{"formula": "α-gallium mononitride", "case": "H-H pair (Hᵢ–Hᵢ), charge 0, C3v symmetry, local vibrational mode: the highest of 3, mainly a stretch of H-H", "xc": "RPBE at r2SCAN's lattice", "harmonic wavenumber [cm-1]": 4323}
{"formula": "beta-trisilicon tetranitride", "sg": "P6₃/m", "case": "vacancy-P pair (V_Si–P_Si), charge -3, Cs symmetry, local vibrational mode: the highest of 3 found about its light atoms, mainly a stretch of N-P", "xc": "DFT-r2SCAN", "remark": "further local modes may be missing", "harmonic wavenumber [cm-1]": 1443, "harmonic wavenumber (¹⁵N in place of ¹⁴N at an N 1.50 Å from the defect's P) [cm-1]": 1405}
{"formula": "monoclinic hafnium(IV) oxide", "sg": "P2₁/c", "case": "N-H pair (Nᵢ–Hᵢ), charge +2, C1 symmetry, local vibrational mode: the 2nd highest of 4, a bend or wag of H across its bond to N", "xc": "PBEsol at r2SCAN's lattice", "remark": "the structure may be metastable in r2SCAN", "harmonic wavenumber [cm-1]": 1304}
{"formula": "otherwise H-terminated Si(111)", "case": "band of the rock of PH2 bonded to Si (one mode per cell) at the reacting site after the step PH3(g) → PH2* + H* (at two neighbouring top atoms (bare Si and bare Si)), 1.2 nm² supercell", "xc": "rev-vdW-DF2", "remark": "the product may have lower forms", "harmonic wavenumber [cm-1]": 670}
{"formula": "α-cristobalite SiO2(101) with 4.9 single silanols per nm²", "case": "band of the Si-I stretch of I bonded to Si (mixed with the skeletal bend at SiH2 bonded to I and O; one mode per cell) at the reacting site before the step O-SiH2I* + H2O → O-SiH2(OH)* + HI (earlier: SiH2I2 binds at O-H and loses I as HI), 1.6 nm² cell", "xc": "DFT-PBEsol", "remark": "such values missed their lab check in r2SCAN+rVV10; less sure, as it couples to atoms that were held", "harmonic wavenumber [cm-1]": 348}
{"formula": "4H-SiC", "sg": "P63mc", "case": "interstitial C next to interstitial O, 4H polytype, charge 0, C1 symmetry, local vibrational mode: the 5th highest of 6, mostly of atoms other than the defect's C and O, in a phonon gap", "xc": "DFT-r2SCAN", "remark": "its lab check passed, but had no case like this", "harmonic wavenumber [cm-1]": 702, "harmonic wavenumber (¹³C in place of ¹²C at the defect's C) [cm-1]": 700}
{"formula": "α-aluminum(III) oxide", "case": "Zn-C pair (Zn_Al–C_Al), charge 0, C1 symmetry, local vibrational mode: the 2nd highest of 3", "xc": "PBEsol at r2SCAN's lattice", "remark": "its lab check passed, but had no case like this", "harmonic wavenumber [cm-1]": 1347}
{"formula": "(101̄0) face of AlN whose topmost Al atoms each carry one NH₂ and whose topmost N atoms each carry one H", "case": "loss peak (mostly the scissor of NH2 bonded to Al) in the infrared difference spectrum (after less before, reacting groups only, field normal to the surface, 20 cm-1 line width) of the step N-H* + Hf(NEtMe)4 → N-Hf(NEtMe)3* + HNEtMe, 0.9 nm² supercell", "xc": "r2SCAN+rVV10", "remark": "noisy force constants; the product may have lower forms", "harmonic wavenumber [cm-1]": 1559}
{"formula": "Ge(100)-(2×1), with one H on each dimer atom", "case": "gain peak (mostly the antisymmetric C-H stretch of CH3 bonded to N) in the infrared difference spectrum (after less before, reacting groups only, field normal to the surface, 20 cm-1 line width) of the step Ge-H* + SiMe3(NMe2) → Ge-NMe2* + SiHMe3, 1.3 nm² cell", "xc": "r2SCAN+rVV10", "remark": "the product may have lower forms", "harmonic wavenumber [cm-1]": 3054}
{"formula": "pristine Cu(111) slab", "case": "band of the C-H stretch of CH bonded to two C and Cu (one mode per cell) at the reacting site after the step aniline → NHPh* + H* (aniline dissociates at a bond to H), 0.9 nm² supercell", "xc": "r2SCAN+rVV10", "remark": "such values missed their lab check in r2SCAN+rVV10; the product may have lower forms", "harmonic wavenumber [cm-1]": 3098, "anharmonic wavenumber (Morse estimate) [cm-1]": 2963, "harmonic wavenumber with D in place of H [cm-1]": 2286}
{"formula": "wurtzite BeO", "sg": "P63mc", "case": "interstitial H, charge +1, C3v symmetry, local vibrational mode: the only one, mainly a stretch of O-H", "xc": "PBEsol at r2SCAN's lattice", "harmonic wavenumber [cm-1]": 3682}